Computed values

## reaction cyclo[CH(Si)CHCHCHCH]* → (Cp)* + Si* on Si-terminated TaSi2(10-12)
rev-vdW-DF2 results
Si-C bond length in the transition state (breaking bond): 2.47 Å
transition-state imaginary-mode wavenumber with immobile slab atoms, sign dropped: 78 1/cm
q<sub>ads</sub>(TS), net Bader charge: -0.53 e
ZPE correction to the forward barrier: -0.03 eV

## the reaction cyclo[CH(SiH3)CHCHCHCH]* → (Cp)* + SiH3* on Si-terminated tetragonal MoSi2(112)
rev-vdW-DF2 results
remark: a much lower path may exist
Si-C bond length in the transition state (breaking bond): 2.08 Å
transition-state imaginary-mode wavenumber with immobile slab atoms, sign dropped: 135 1/cm
q<sub>ads</sub>(TS), net Bader charge: -0.21 e
ZPE correction to the forward barrier: -0.06 eV

## splitting of SiCl<sub>2</sub>(CH<sub>3</sub>)<sub>2</sub>* into co-products SiCl<sub>2</sub>CH<sub>3</sub>* and CH<sub>3</sub>* on the (110) face of tungsten
rev-vdW-DF2 results
remark: a lower path, on which other bonds change too, may exist
Si-C bond length in the transition state (breaking bond): 2.10 Å
transition-state imaginary-mode wavenumber with immobile slab atoms, sign dropped: 220 1/cm
q<sub>ads</sub>(TS), net Bader charge: -0.75 e
ZPE correction to the forward barrier: -0.12 eV

## the reaction cyclo[CH(SiH2)CHCHCHCH]* → (Cp)* + SiH2* on Si-terminated MnP-type RhSi(011) (axes b < a < c)
rev-vdW-DF2 results
Si-C bond length in the transition state (breaking bond): 2.32 Å
transition-state imaginary-mode wavenumber with immobile slab atoms, sign dropped: 219 1/cm
q<sub>ads</sub>(TS), net Bader charge: -0.13 e
ZPE correction to the forward barrier: -0.02 eV

## reaction cyclo[CH(SiH<sub>2</sub>)CHCHCHCH]* → (Cp)* + SiH<sub>2</sub>* on Si-terminated CoSi<sub>2</sub>(111)
rev-vdW-DF2 results
Si-C bond length in the transition state (breaking bond): 2.35 Å
transition-state imaginary-mode wavenumber with immobile slab atoms, sign dropped: 239 1/cm
q<sub>ads</sub>(TS), net Bader charge: -0.44 e
ZPE correction to the forward barrier: -0.04 eV

## decomposition of adsorbed Si(CH<sub>3</sub>)<sub>3</sub> to adsorbed Si(CH<sub>3</sub>)<sub>2</sub> and adsorbed CH<sub>3</sub> on Al-terminated θ-CuAl<sub>2</sub>(001)
rev-vdW-DF2 results
Si-C bond length in the transition state (breaking bond): 2.65 Å
transition-state imaginary-mode wavenumber with immobile slab atoms, sign dropped: 162 1/cm
q<sub>ads</sub>(TS), net Bader charge: -1.03 e
ZPE correction to the forward barrier: -0.05 eV

## the reaction Si(CH3)2(OC(CH3)(CHC(CH3)(O)))* → Si(CH3)(OC(CH3)(CHC(CH3)(O)))* + CH3* on Co(0001)
rev-vdW-DF2 results
Si-C bond length in the transition state (breaking bond): 2.25 Å
transition-state imaginary-mode wavenumber with immobile slab atoms, sign dropped: 117 1/cm
q<sub>ads</sub>(TS), net Bader charge: -0.60 e
ZPE correction to the forward barrier: -0.06 eV

## reaction cyclo[CH(SiH)CHCHCHCH]* → (Cp)* + SiH* on Sc/Si-terminated ScSi(010) (axes c < a < b)
rev-vdW-DF2 results
remark: the saddle has no imaginary mode on a rigid slab
Si-C bond length in the transition state (breaking bond): 2.06 Å
q<sub>ads</sub>(TS), net Bader charge: -1.07 e
ZPE correction to the forward barrier: -0.03 eV